CdAlGaSe3Te (space group P1) / r²SCAN+D3(BJ)-ATM (remark: doubtful: it includes the strain energy of another functional's geometry) / ΔH_mix relative to CdGa2Se3Te (P1) and CdAl2Se3Te (P1) 2.377 meV/atom